{"compound": "orthorhombic GeHgSe4Sr", "space_group": "Ama2, No. 40", "method": "r2SCAN+rVV10", "stiffness matrix element C11 [GPa]": 57.0, "stiffness matrix element C12 [GPa]": 18.1, "stiffness matrix element C13 [GPa]": 25.3, "stiffness matrix element C22 [GPa]": 57.1, "stiffness matrix element C23 [GPa]": 24.6, "stiffness matrix element C33 [GPa]": 83.5}
{"compound": "Sr4Al6O12Te", "space_group": "I-43m", "method": "r2SCAN", "density-of-states mass of conduction electrons [m0]": 0.38, "electron effective density of states (Nc) at 300 K [per cm³]": 6e+18, "energy distance from the lowest conduction band to the next [eV]": 1.52, "hole mass [m0]": 9.3, "hole DOS effective mass [m0]": 20, "Nv at 300 K [per cm³]": 2.3e+21}
{"compound": "CoMn5S8", "space_group": "F-43m", "method": "HSE06", "calculated energy gap for one spin direction [eV]": 2.02}
{"compound": "hexagonal BeILa2Ni", "space_group": "P-6m2, No. 187", "method": "r2SCAN+rVV10", "ε2^inter(3 eV)": 8.6, "ε2^inter(5 eV)": 5.1}